First-principles data

Formula & Space group & Theory & Electron effective mass [m₀] \\
\hline
ScCu2InO4 & P-3m1 & DFT-PBEsol & 0.47 \\